Task: estimate the r2SCAN+rVV10, for the best-conducting or the mean polarisation result for potassium palladium hydride (KPdH4) [P4/mmm, No. 123] (wavelength: 633, thickness: 10).
Answer: energy of the lowest plasmon for the best-conducting or the mean polarisation 4.63 eV and photon energy at which transitions between bands give an ε2 of 1 for the best-conducting or the mean polarisation 0.95 eV

Task: estimate the r2SCAN+rVV10 result for CuEr3SiS7 [P63, No. 173].
Answer: static dielectric constant 14.8

Task: estimate the DFT-r2SCAN result for intermetallic CaMgTl [P-62m, No. 189].
Answer: width of the hyperbolic range of photon energy 0.11 eV, chroma C* 5, lightness L* 82, redness a* 5, yellowness b* -1 and least plasma energy over polarisations 3.19 eV

Q: What does DFT-r2SCAN give for YbCuBi [P63mc]?
A: The density is 10.67 g/cm³, the energy above competing phases is 58 meV/atom, the cohesive energy is 3.29 eV/atom and the states at Fermi level is 0.18 per eV per atom.

Task: estimate the DFT-PBEsol result for intermetallic HoCuAl2 [Cmcm, No. 63] (remark: 4f moments left out).
Answer: magnetic moment 0.00 μB/atom

Q: What does r2SCAN+U give for CrLi2O2F [P-3m1, No. 164]?
A: The largest atomic moment is 2.41 μB, the magnetisation is 0.00 T and the lead of parallel spins over the best other order is -53 meV per magnetic atom.

Q: What does an optimally tuned hybrid (PBE-based, with a spin-orbit correction) give for In2ICl [R-3m]?
A: The calculated excess of the least direct gap over the band gap, by the optimally tuned hybrid is 0.21 eV.

Task: estimate the Boltzmann equation in PET-MAD, on a structure that the potential relaxed and DFT didn't result for Hg2CaTeO6 [P21/c, No. 14] (temperature: 300).
Answer: mean lattice thermal conductivity at 300 K by the Boltzmann equation in a learned potential 1.67 W/(m K), lattice thermal conductivity in its best direction at 300 K by the Boltzmann equation in a learned potential 1.88 W/(m K), lattice thermal conductivity in its worst direction at 300 K by the Boltzmann equation in a learned potential 1.41 W/(m K), ratio of the best direction's lattice thermal conductivity to the worst's at 300 K by the Boltzmann equation in a learned potential 1.33, mean lattice thermal conductivity with one isotope of each element at 300 K by the Boltzmann equation in a learned potential 1.68 W/(m K) and mean width of the phonons, as a share of their frequency, at 300 K by the Boltzmann equation in a learned potential 4.1 %

Q: What does DFT-r2SCAN give for AuCa2SiI [R3m, No. 160] (wavelength: 633, thickness: 10)?
A: The least plasma energy over polarisations is 1.19 eV, the reflectance at 633 nm is 25 %, the plasmonic quality −ε1/ε2 at 633 nm is 0.00, the lightness L* is 63, the redness a* is -6 and the yellowness b* is -7.

Q: What does DFT-r2SCAN give for intermetallic ZrTiNi [Imma, No. 74]?
A: The volume is 16.4 Å³/atom.

Q: What does r2SCAN+rVV10 with independent particles and r2SCAN+rVV10's gap, where absorption reaches 1 per μm give for hafnium tin telluride (HfSnTe4) [Pmn21, No. 31] (remark: by direct transitions alone, 0.38 eV above the indirect gap)?
A: The photon energy at which absorption reaches 1 per μm is 0.91 eV.

Task: estimate the GW (G0W0@r2SCAN) result for PtGeO4 [P2/m, No. 10].
Answer: calculated band gap 0.71 eV

Q: What does r2SCAN+rVV10 give for PdGe2Se2 [R-3]?
A: The formation energy is -0.30 eV/atom.

Q: What does DFT-r2SCAN give for BaIrSi3 [I4mm]?
A: The density is 7.09 g/cm³, the energy above competing phases is 66 meV/atom, the cohesive energy is 5.19 eV/atom and the states at Fermi level is 0.34 per eV per atom.

Q: What does r2SCAN+D4 give for lutetium bismuth sulfide (LuBiS3) [R3c, No. 161]?
A: The density is 6.31 g/cm³ and the energy above competing phases is 32 meV/atom.

Q: What does DFT-r2SCAN give for potassium cadmium lead arsenide (K2Cd2PbAs) [P4mm, No. 99]?
A: The resistivity at 300 K of a square wire 8 nm wide in r2SCAN is 29.1 μΩ cm.

Q: What does linear response in PBEsol give for intermetallic BaSrHg [I4mm, No. 107]?
A: The electron-phonon coupling λ is 0.36.

Task: estimate the DFT-r2SCAN result for VTlO2F2 [Pbcm, No. 57].
Answer: formation energy -2.47 eV/atom

Task: estimate the a calculation of effective masses (r2SCAN on HSE06's structure, without spin-orbit coupling) result for AlSbO4 [I41md, No. 109].
Answer: hole mass in the lightest direction 1.32 mₑ, hole mass in the heaviest direction 1.92 mₑ, holes' distance to the next band at their edge 0.70 eV, electrons' least distance to the next band, among the states near their edge 2.38 eV and holes' least distance to the next band, among the states near their edge 0.61 eV

Task: estimate the r2SCAN+rVV10 result for ordered In0.5Ga0.5S [Cm, No. 8].
Answer: density 4.65 g/cm³ and cohesive energy 3.64 eV/atom

Q: What does DFT-r2SCAN give for PbZn(SCN)4 [C2]?
A: The density is 2.76 g/cm³, the energy above competing phases is 309 meV/atom and the cohesive energy is 4.62 eV/atom.
Measurements on PbZn(SCN)4 (orthorhombic) find a density of 2.97 g/cm³.

Task: estimate the DFT-r2SCAN result for yttrium cobalt tin carbide (YCo2SnC) [Cmcm, No. 63].
Answer: width of the hyperbolic range of photon energy 0.00 eV, chroma C* 3, lightness L* 76, redness a* 0.00, yellowness b* 3 and least plasma energy over polarisations 2.64 eV

Q: What does DFT-r2SCAN give for intermetallic LiZn2 [Fd-3m, No. 227]?
A: The formation energy is -0.18 eV/atom.

Q: What does DFT-HSE06 give for radium actinium tin oxide (RaAc2Sn3O10) [P4/mmm, No. 123]?
A: The calculated band gap is 3.57 eV.

Q: What does a constant relaxation time in r2SCAN give for barium cadmium telluride (BaCdTe2) [I4/mcm, No. 140] (temperature: 300, doping: 20)?
A: The Seebeck coefficient with 10²⁰ electrons per cm³ at 300 K from the bands alone is -167 μV/K and the Seebeck coefficient with 10²⁰ holes per cm³ at 300 K from the bands alone is 173 μV/K.

Task: estimate the DFT-r2SCAN result for Th2GeAs [R-3m].
Answer: phonon-limited resistivity at 300 K along the best direction in r2SCAN 18.83 μΩ cm, ratio of the highest to the lowest resistivity by direction in r2SCAN 1.1, phonon-limited resistivity at 77 K by Ziman's formula in r2SCAN 3.49 μΩ cm, rise of the phonon-limited resistivity with temperature at 300 K in r2SCAN 0.354 % per K, Drude lifetime of the electrons at 300 K in r2SCAN 14.4 fs and plasma energy in r2SCAN 4.11 eV

Task: estimate the DFT-r2SCAN result for KAlSi2O6 [P1].
Answer: magnetic moment 0.00 μB/atom

Q: What does DFT-PBEsol give for intermetallic LiLa2Cu2 [P4/mbm, No. 127]?
A: The formation energy is -0.07 eV/atom.

Task: estimate the DFT-HSE06 result for laitakarite (Bi4Se2S).
Answer: calculated band gap 0.00 eV

Task: estimate the DFT-r2SCAN result for scandium nickel boride (ScNi3B2) [Imma, No. 74].
Answer: formation energy -0.56 eV/atom

Task: estimate the r2SCAN, on the structure from HSE06 result for cadmium arsenide (CdAs2) [I4122, No. 98].
Answer: electronic permittivity in r2SCAN 12.32
Experimentally, it has an electronic permittivity of 10 (high-frequency reflectivity).

Task: estimate the DFT-r2SCAN result for Dy2MgSi2 [P4/mbm] (remark: 4f moments left out).
Answer: magnetic moment 0.00 μB/atom